Calculated properties

[rev-vdW-DF2] BeSnF4 (P21/m): enthalpy of formation = -2.87 eV atom⁻¹
[hybrid DFT (HSE06)] CsClO4 (caesium perchlorate) (I41/amd): enthalpy of formation = -0.65 eV atom⁻¹; vs expt.: CsClO4 (orthorhombic, Pnma): formation enthalpy -103.86 kcal/mol, or -0.75064 eV/atom (298 K)
[DFT (r2SCAN)] LiRh2NbO6 (C2/m): atomic volume = 11.9 A^3/atom
[DFT (r2SCAN)] LiTbMg4 (F-43m): atomic volume = 25.0 A^3/atom
[hybrid DFT (HSE06)] K3NiS3 (C2/m): Eg (HSE06) = 1.73 eV
[hybrid DFT (HSE06)] BeGeF4 (P21): calculated band-gap energy = 6.57 eV
[DFT (r2SCAN)] BiPtOsO6 (P312): crystallographic density Dx = 9.72 g/cm3, crystal binding energy relative to isolated atoms = 4.67 eV atom⁻¹
[r2SCAN+rVV10] ordered KNiBr1.5Cl1.5 (P63/mmc): net magnetic moment μ = 0.00 Bohr magnetons per atom
[DFT (r2SCAN)] Zn(OH)F (zinc hydroxide fluoride) (Pnma): crystallographic density Dx = 4.51 g/cm3, crystal binding energy relative to isolated atoms = 3.67 eV atom⁻¹
[an optimally tuned hybrid (PBE-based, with a spin-orbit correction)] NaMgAs (R-3m): calculated Eg,dir − Eg,fund (OT hybrid functional) = 0.00 eV
[DFT (r2SCAN)] UTa4C2N3 (R-3m) (remark: the magnetic order is undecided): largest atomic magnetic moment = 1.73 μ_B, μ_0M_s = 0.00 T, absolute DOS spin polarization at EF = 0.0 %, energy of the lowest non-ferromagnetic order relative to the ferromagnetic state = -1 meV per magnetic atom
[r2SCAN+rVV10] KBiThS4 (Cmc21): atomic volume = 27.6 A^3/atom
[DFT (r2SCAN)] PrMg4Pd2Pb (I4/mmm) (remark: 4f levels left out): calculated band-gap energy = 0.00 eV
[DFT (r2SCAN)] DyTaRh6 (Fm-3m): crystallographic density Dx = 13.17 g/cm3, ΔE vs. competing phases = 44 meV atom⁻¹, Fermi-level density of states = 0.58 per eV per atom
[DFT (r2SCAN)] Y2ScAs2 (P4/mbm): atomic volume = 22.8 A^3/atom
[DFT-PBE] TiPt (Cmcm): bulk modulus B = 183 GPa
[r2SCAN+rVV10] Mg5TeO6(TeO3)2 (P1): bulk modulus B = 46 GPa
[DFT (r2SCAN)] Hf3Ir5B2 (P4/mbm): crystallographic density Dx = 17.51 g/cm3, ΔE vs. competing phases = 83 meV atom⁻¹, crystal binding energy relative to isolated atoms = 7.60 eV atom⁻¹, Fermi-level density of states = 0.23 per eV per atom
[an optimally tuned hybrid (PBE-based)] Na4MoO4(SO4) (F222): tuned SR EXX fraction = 37.8 %, Wannier function spread (tuning orbital) = 2.10 Å²
[DFT (r2SCAN)] Cs3SrTlSn3 (Cc): crystallographic density Dx = 4.80 g/cm3, ΔE vs. competing phases = 106 meV atom⁻¹, crystal binding energy relative to isolated atoms = 2.32 eV atom⁻¹
[HSEsol] RbLuHfO4 (P21/c): enthalpy of formation = -3.25 eV atom⁻¹
[r2SCAN+rVV10] KB5O6(OH)4 (Aea2): crystallographic density Dx = 1.61 g/cm3, ΔE vs. competing phases = 60 meV atom⁻¹, crystal binding energy relative to isolated atoms = 5.63 eV atom⁻¹
[DFT (r2SCAN)] Dy3Au4Si4 (Immm): first-step O2 uptake by mass = 4.8 %
[r2SCAN+U] CrAsO4 (chromic arsenate) (P-421m): bulk modulus B = 229 GPa
[DFT (r2SCAN)] CaBeGe (P-6m2): crystallographic density Dx = 3.46 g/cm3, crystal binding energy relative to isolated atoms = 3.73 eV atom⁻¹, Fermi-level density of states = 0.338 per eV per atom
[r2SCAN+U] LiFeO2 (C2/c): atomic volume = 8.9 A^3/atom
[hybrid DFT (HSE06)] NaBe2(BO3)F2 (sodium beryllium borate fluoride) (C2): calculated smallest direct gap = 7.32 eV, crystallographic density Dx = 2.24 g/cm3, ΔE vs. competing phases = 20 meV atom⁻¹
[DFT (r2SCAN)] Ti6PbBi (Pm-3): crystallographic density Dx = 7.77 g/cm3, ΔE vs. competing phases = 1 meV atom⁻¹, crystal binding energy relative to isolated atoms = 4.32 eV atom⁻¹, Fermi-level density of states = 0.93 per eV per atom
[r2SCAN+rVV10] PdAlF5 (Imma), no spin: G-modulus = 19.2 GPa, elastic modulus = 50.1 GPa
[anisotropic Eliashberg theory in PBEsol] TlSnS2 (P-3m1): Tc (aniso. Eliashberg) = 11.0 K
[DFT (r2SCAN)] CaAlRuO5 (C2/c): crystallographic density Dx = 4.31 g/cm3, ΔE vs. competing phases = 9 meV atom⁻¹, crystal binding energy relative to isolated atoms = 5.65 eV atom⁻¹
[hybrid DFT (HSE06)] PtSBr (C2/m): calculated band-gap energy = 2.11 eV